DFT results

At the SevenNet-l3i5 (machine-learned potential) level, the Pd₃Cu₂In (010) surface (Cmmm, orthorhombic) (6.2 Å film) shows a surface energy of 0.92 J/m².
According to MS0, the In₂PSb (001) surface (P2₁/m, monoclinic) (10.8 Å film) (remark: doubtful: it includes the strain energy of another functional's geometry) has a surface energy of 0.27 J/m².
At the MACE-MPA-0 (machine-learned potential) level, the (10-10) surface of NiCuSn2 (P-3m1) (13.9 Å film) shows a surface energy of 0.80 J/m².
According to optB88-vdW, the Ti₅WGe₂Si₂ (010) surface (Cmmm, orthorhombic) (8.7 Å film) (remark: doubtful: it includes the strain energy of another functional's geometry) has a surface energy of 1.37 J/m².